crystal, symmetry, method, electron band mass [m0]
Ca2(BO3)(OH)·H2O, P1, r2SCAN, 0.55
stannite Cu2BeSnS4, -, r2SCAN, 0.21
Na2SrPbF6, R3, r2SCAN, 0.91
Mg2OS, Pmmn, r2SCAN, 0.47
Ag2BiScS4, P2/m, r2SCAN, 0.29
RbV3O8, P2_1/m, r2SCAN, 3.30
K2LiAl3F12, R-3m, r2SCAN, 0.61
CaMgSi2P4, I-4, r2SCAN, 0.63
Sr2FeAuO6, C2/m, r2SCAN+U, 0.63
HgIBr (mercury(II) bromide iodide), Cmc2_1, r2SCAN+rVV10, 0.41
CsCaI2Cl, P4/mmm, r2SCAN+rVV10, 0.58
Rb3NbTe3Se, R3m, r2SCAN+rVV10, 1.10
Na2IrH5, Pnma, r2SCAN, 0.82
β-cadmium metaphosphate, -, r2SCAN, 0.54
LaPdF6, P-1, r2SCAN, 6.90
BiCuMgS3, P2_1/m, r2SCAN, 0.48
Rb2NbI4Cl2, C2/m, r2SCAN+rVV10, 3.90
RbLi2SbI6, R-3, r2SCAN+rVV10, 3.60
Ba3Mn3N5, P-1, r2SCAN, 2.90
SrCuAs2O7, P21/c, r2SCAN, 36.00
BiCdSe2Cl, C2/m, r2SCAN+rVV10, 0.29
CuScSnSe3, Cmcm, r2SCAN, 0.58
KTlCu2Cl4, I222, r2SCAN+rVV10, 2.60
Sr3BiP, Pnma, r2SCAN+rVV10, 0.17
C6H12CaO12S2, P-1, r2SCAN+rVV10, 9.00
NaInP2O7, P2_1/c, r2SCAN, 0.50
CaFe3(CO3)4, R3, r2SCAN+U, 7.60
Rb2TiSe3, Cmcm, r2SCAN+rVV10, 0.96
RbNaNiAs2, Cmcm, r2SCAN, 0.36
(NH4)2SeBr6, Fm-3m, r2SCAN+rVV10, 0.34
BaSr2Bi2, P-3m1, r2SCAN+rVV10, 0.59
Rb2CaCdBr6, P2_1/c, r2SCAN+rVV10, 0.48